First-principles data

crystal & case & theory & remark & result \\
\hline
clean Cu(111) & reaction Si(NCO)4 → Si(NCO)3* + NCO* at a full inhibitor layer of butanethiol (bound by BuSH → C4H9S* + ½ H2; 6.1 per nm²), less one molecule per cell,, surface cell area 1.48 nm² & r2SCAN+rVV10 & not checked against measurements; a higher saddle may lie on the way; from a constrained structure, not a true saddle & transition-state energy relative to the separated reactants 1.88 eV; activation energy from the adsorbed state 2.63 eV; shift of the transition-state energy by the inhibitor, inhibited less uninhibited surface, each at its best site 1.60 eV \\
bare W(110) & H2O adsorbed on a full inhibitor layer of butanoic acid (bound by nPrCOOH → C4H7O* + O* + ½ H2; 4.0 per nm²), 1.48 nm² cell & r2SCAN+rVV10 & - & d$_{min}$(O_molecule–W_surface) 2.43 Å; d$_{min}$(H_molecule–O_surface) 1.91 Å; net Bader charge of the adsorbed molecule 0.04 e \\
bare TiN(100) & H2 adsorbed on a full inhibitor layer of 1,3-dimethylimidazol-2-ylidene (bound by IMe → C5H7N2* + ½ H2; 3.4 per nm²), 1.78 nm² cell & rev-vdW-DF2//r2SCAN+rVV10 & r2SCAN+rVV10 missed its lab check on layers' densities and losses & molecular ΔE$_{ads}$ (negative for binding) -0.08 eV \\
clean Ir(111) & MoO2Cl2 adsorbed on a full inhibitor layer of butanethiol (bound by BuSH → C4H9S* + ½ H2; 5.7 per nm²), surface cell area 1.59 nm² & transition-state theory on rev-vdW-DF2//r2SCAN+rVV10 & not checked against measurements; with estimated vibrations & log10[k$_{des}$,mol (s⁻¹)] at 250 °C 12.9 \\
a-HfO$_{2}$ with a surface OH coverage of 6.7 per nm² & reaction [C2H5S2]* + HfCl4 → Cl* + [C2H5S2]HfCl3 at a full inhibitor layer of 1,2-ethanedithiol (bound by ethanedithiol + OH* → C2H5S2* + H2O; 3.3 per nm²), 1.19 nm² periodic slab, gas held at 10 Pa & transition-state theory on rev-vdW-DF2//r2SCAN+rVV10 & not checked against measurements; one patch of a glass that a learned potential made; the separated products may be too high; with estimated vibrations & E$_{a}$,des of the gaseous product at 250 °C (Arrhenius) 1.00 eV; log10 k$_{des}$ (k$_{des}$ in s⁻¹) for the gaseous product at 250 °C 10.5 \\
clean Co(0001) & tetrakis(ethylmethylamido)hafnium adsorbed, 1.47 nm² periodic slab, gas held at 10 Pa & transition-state theory on r2SCAN+rVV10 & - & log10 of the equilibrium site occupancy (fraction of sites) by the intact molecule at 250 °C, neglecting reactions 0.0 \\
amorphous SiO2 with 4.1 OH per nm² & reaction O-[C3H9Si]* + TiI4 → O-TiI3* + [C3H9Si]I at a full inhibitor layer of (dimethylamino)trimethylsilane (bound by SiMe3(NMe2) + H* → SiC3H9* + C2H7N; 2.8 per nm²), 1.45 nm² cell, gas at 10 Pa & transition-state theory on optB88-vdW//r2SCAN+rVV10 & not checked against measurements; one patch of a glass that a learned potential made; the slab has a lower form; with estimated vibrations & log10(r$_{net}$ / s⁻¹) per site at 250 °C, competing reactions neglected -19.1; log10(r$_{net}$ / s⁻¹) per site at 400 °C, competing reactions neglected -15.3; log10(r$_{net}$ / s⁻¹) per site at 550 °C, competing reactions neglected -12.9 \\
clean Ru(0001) & reaction MoO2(acac)2 → MoO(acac)2* + O* (MoO2(acac)2 = bis(acetylacetonato)dioxomolybdenum), surface cell area 1.57 nm² & r2SCAN+rVV10 & an unconfirmed saddle & Mo–O separation at the saddle point for the bond that breaks 2.66 Å; lower bound on the magnitude of the imaginary vibrational frequency at the transition state 50 cm⁻¹ \\